First-principles data

crystal, symmetry, system, functional, remark, result
Mo2Cu3Ni3, P-6m2, -, DFT-PBEsol, -, "near-Fermi-level density of states (DOS, window half-width ≈ 0.4 eV) 1.143 states/eV per atom"
ZrTiSi4, C2/m, "(2,2) superlattice", DFT-r2SCAN, -, D_calc 4.481 g cm⁻³; average nearest-neighbor distance 2.515 Å; lattice parameter a 14.25 Å; cell length b 3.616 Å; lattice parameter c 7.234 Å; β angle of the conventional unit cell 90.10 degrees
lead(IV) sulfide, Pnnm, -, HLE16, -, computed bandgap 1.7 eV
SrCaPt4Sb4, P4/nmm, "(2,2) superlattice", PET-MAD-S 1.6 (machine-learned potential), -, V/N 23 A^3/atom
CoNi3Ge2, P4mm, -, DFT-PBEsol, -, V/N 12 A^3/atom
RhPtAg, P2/c, "(2,2) superlattice", rMS-RPBEl, -, "near-Fermi-level density of states (DOS, window half-width ≈ 0.4 eV) 1.137 states/eV per atom"
Sc6SiGeS4, Pmmn, "(2,2) superlattice", DFT (LDA), doubtful: it includes the strain energy of another functional's geometry, ΔH_f -1.8 eV per atom
VPt, P4/mmm, -, vdW-DF-cx, -, "near-Fermi-level density of states (DOS, window half-width ≈ 0.4 eV) 0.850 states/eV per atom"